Calculated properties

Compound, Space group, System, Functional, Remark, Result
the gas-phase reaction Al(CH2CHCH2)(C2H5)2 → AlH(CH2CHCH2)(C2H5) + C2H4, -, -, PBE0-D3(BJ), the same calculation in ωB97M-V missed its lab check, enthalpy of reaction at 298 K 132.1 kJ/mol; reaction entropy at 298 K and 1 bar 152 J/(mol K)
bare W(110) surface versus an amorphous Si3N4 surface with 4.3 NH2 per nm² and 4.3 NH per nm², -, "initial uptake of methoxo(methyl)bis(methylcyclopentadienyl)hafnium with no inhibitor, partial pressure of the precursor: 10 Pa", transition-state theory on rev-vdW-DF2//r2SCAN+rVV10 (no better than guessing on published processes), "this method missed its lab check on sticking probabilities; first steps on ideal surfaces, not a film's selectivity; one patch of a glass that a learned potential made; the slab has a lower form; this approach missed its lab check on selectivity; uptake on W(110) may be too high", log10(R_W(110)/R_Si3N4) for uptake at 150 °C 10.3; log10(R_W(110)/R_Si3N4) for uptake at 250 °C 10.1; log10(R_W(110)/R_Si3N4) for uptake at 350 °C 9.9
reaction Mo(N(CH3)2)3* → Mo(N(CH3)2)2* + N(CH3)2* on Si-terminated hexagonal MoSi2(10-11), -, -, optB88-vdW//rev-vdW-DF2, this method puts whole depositions too far uphill, "energy change of the surface reaction, each species adsorbed on its own -1.09 eV"
gas-phase reaction P(NMe2)2 → P(NMe2) + NMe2, -, -, a collision-limit estimate on ωB97M-V//PBE0-D3(BJ), not checked against measurements, "upper-bound log10 k(p→∞) at 200 °C, with k in s⁻¹ -10.8; upper-bound log10 k(p→∞) at 300 °C, with k in s⁻¹ -5.7; upper-bound log10 k(p→∞) at 400 °C, with k in s⁻¹ -2.1"
Ga2O3 with an amorphous structure, -, "Ga atom (bonded to 4 O; 2.93 Å from the defect) at an O vacancy holding one H (charge +1; as H on metal; the missing O was bonded to 3 Ga; nearest metals Ga at 1.7 Å, Ga at 2.0 Å, Ga at 2.0 Å, Ga at 2.9 Å and Ga at 3.1 Å)", r²SCAN, "not checked against measurements; a learned potential made the glass; without the cell's charged background, about 0.2 eV higher per unit of positive charge; with the core hole its sign may differ", initial-state ΔBE(Ga 1s) vs. the Ga mean in the defect-free film 1.00 eV; initial-state Ga 1s core-level binding energy shift relative to the same atom in the defect-free structure 0.34 eV
Al(CH3)3 on Al-terminated θ-CuAl2(001) with 8.2 preadsorbed Cl atoms per nm², -, slab cell with a surface area of 1.46 nm², optB88-vdW//rev-vdW-DF2, the same calculation in rev-vdW-DF2 missed its lab check on clean surfaces; the surface itself rearranges, ΔE_ads (negative for stable adsorption) -0.85 eV
"aqueous conversion of [Cu(C6H5N3)(H2O)2]⁺ (distorted T-shaped, singlet, ligand bound by 1 ring N, protonated at ring N) to [Cu(C6H5N3)(H2O)3]⁺ (tetrahedral, singlet, ligand bound by 1 ring N, protonated at ring N)", -, "balanced by liquid water; ligand, in any protonation state: benzotriazole", LC-ωPBE-D3(BJ)/SMD//B3LYP-D4 with no outer waters, not checked against measurements, change in standard Gibbs free energy at 25 °C 11.4 kJ/mol
cubic indium phosphide, F-43m, "Sb at the In position (Sb_In), charge-neutral", r²SCAN, -, separation between the antimony atom and each of its 4 nearest phosphorus atoms 2.70 Å; longitudinal force constant ΦL(Sb–P) for the 4 P atoms nearest to Sb 3.6 eV/Å²
AbC AcB-stacked antiparallel bilayer PtS2, -, "at 2 GPa vertical pressure, sites listed from the bottom up, capitals for anions", optB86b-vdW, not checked against measurements, change in electrostatic potential from the bottom vacuum to the top vacuum 135.6 mV; ω_shear (rigid layers) 25.7 cm^-1; rigid-layer compressional mode frequency 41.5 cm^-1; change in average atomic-site electrostatic potential from the bottom layer to the top layer 124.7 mV
"breaking of the Al-O bond in a cluster model of Al2O3, Al(OH)2(H2O)-OAl(OH)2(H2O), on reaction with NH3 in the aqueous phase", -, "3 additional explicit waters, etchant concentration 1 mol/L, via initial coordination of the entering group to the metal", LC-ωPBE-D3(BJ)/SMD//B3LYP-D4, "this method missed its lab check; includes the metal's uptake of water; the metal may hold too few waters; forms with a further bridge, which can be much lower, were left out", "Gibbs free energy of the reactant complex relative to the separated reactants at 25 °C -25.4 kJ/mol; G_rel of the 1st TS (forming Al–N bond, 25 °C, zero at separated reactants) 16.0 kJ/mol; Gibbs energy with respect to the infinitely separated reactants of the intermediate with the bond intact and a new group other than water coordinated to the metal at 25 °C -15.3 kJ/mol; ΔG of TS2 vs. separated reactants (Al–O cleavage, 25 °C) 26.2 kJ/mol; Gibbs free energy of the product complex relative to the separated reactants at 25 °C 11.9 kJ/mol"
Si(111):H (1 H per top Si), -, "etch step (*Si)GeH2Cl → *SiH + GeHCl(g) (GeHCl leaving), A_cell = 1.15 nm²", r2SCAN+rVV10, -, post-reaction outward dipole of the simulation cell minus that of the pre-reaction surface (any gas-phase product excluded) 0.18 e Å
the gas-phase dissociative electron attachment e⁻ + CH3CCl3 → CCl3CH2⁻ (as loosely held pieces) + H, -, "parent molecule: 1,1,1-trichloroethane", ωB97M-V//ωB97X-D3(BJ), not checked against measurements, 0 K thermochemical threshold energy 0.90 eV